Calculated properties

Q: What does LDA give for Fe₃As₂P₄ [Pnnm, orthorhombic] (compare: mixture)?
A: The theoretical Kohn–Sham gap in the local-density approximation (LDA) is 0.30 eV.

Task: estimate the LDA result for HfMoO₄(TeO₃) [P3m1, trigonal] (compare: mixture).
Answer: theoretical Kohn–Sham gap in the local-density approximation (LDA) 3.49 eV

Task: estimate the LDA result for ScFe₂Si₂ [I4/mmm, tetragonal] (compare: elements).
Answer: theoretical Kohn–Sham gap in the local-density approximation (LDA) 0.00 eV

Q: What does LDA give for L21 MgNi₂Sn (compare: unasked)?
A: The theoretical Kohn–Sham gap in the local-density approximation (LDA) is 0.00 eV.

Task: estimate the LDA result for LiAl(CO₃)₂ [R3̄, rhombohedral] (compare: mixture).
Answer: theoretical Kohn–Sham gap in the local-density approximation (LDA) 4.65 eV

Q: What does LDA give for KAu3Se2 [P-3m1] (compare: mixture)?
A: The theoretical Kohn–Sham gap in the local-density approximation (LDA) is 0.54 eV.

Q: What does LDA give for SrCuSb [P6₃/mmc, hexagonal] (compare: mixture)?
A: The theoretical Kohn–Sham gap in the local-density approximation (LDA) is 0.00 eV.

Q: What does LDA give for titanium diphosphide [Pnma, orthorhombic] (compare: mixture)?
A: The theoretical Kohn–Sham gap in the local-density approximation (LDA) is 0.00 eV.

Q: What does LDA give for gamma-MnO2 [C2/m] (compare: elements)?
A: The theoretical Kohn–Sham gap in the local-density approximation (LDA) is 0.00 eV.
In experiments on MnO2 (β, P42/mnm), the band gap is 0.26 eV.

Task: estimate the LDA result for K2PtP2 [Cmcm] (compare: mixture).
Answer: theoretical Kohn–Sham gap in the local-density approximation (LDA) 0.24 eV